amorphous InGaZnO4, O atom (bonded to 2 Ga and 1 Zn at 1.84 to 1.97 Å), sample 2, generated by quenching, no defect introduced by r2SCAN (remark: such values missed their lab check; a learned potential made the glass) → electric quadrupole coupling constant C_Q of the O-17 nucleus -4.85 MHz, ηQ 0.80